DFT results

[LDA] Ge2SiC (P3m1), (0001) in-plane biaxial strain of +3% (remark: doubtful): electronic DOS in a window of about ±0.2 eV centered on the Fermi energy = 0.128 states/eV per atom
[GGA-PBE] MnFe2Ni2 (I4mm), +2% strain along [001], no Poisson relaxation: electronic DOS in a window of about ±0.2 eV centered on the Fermi energy = 1.310 states/eV per atom, near-E_F spin polarization = 4.25 %, max. atomic spin moment m_s = 2.372 μB, E_strain = 3.962 meV atom⁻¹, applied uniaxial stress (σ > 0 for tension) = 5.968 GPa
[LDA] GeTa2C2Sn (P3m1): electronic DOS in a window of about ±0.2 eV centered on the Fermi energy = 0.538 states/eV per atom
[r²SCAN] MoReS2Te2, two-dimensional (2D) nanosheet: electronic DOS in a window of about ±0.2 eV centered on the Fermi energy = 0.463 states/eV per atom
[TPSS] C11b tungsten silicide: electronic DOS in a window of about ±0.2 eV centered on the Fermi energy = 0.090 states/eV per atom
[r²SCAN] HfNbCN (R3m), at a pressure of 5 GPa: electronic DOS in a window of about ±0.2 eV centered on the Fermi energy = 0.319 states/eV per atom, mean Fermi velocity ⟨v_F⟩ = 6.854 10⁵ m/s
[GGA-PBEsol] fluorite-type CoSi2 (Fm-3m), -0.5% biaxial strain in the (111) plane: electronic DOS in a window of about ±0.2 eV centered on the Fermi energy = 0.337 states/eV per atom, mean Fermi velocity ⟨v_F⟩ = 7.590 10⁵ m/s, E_strain = 0.732 meV atom⁻¹, mean in-plane stress (negative in compression) = -1.822 GPa
[GGA-PBEsol] ZnWO3 (R-3c): electronic DOS in a window of about ±0.2 eV centered on the Fermi energy = 0.413 states/eV per atom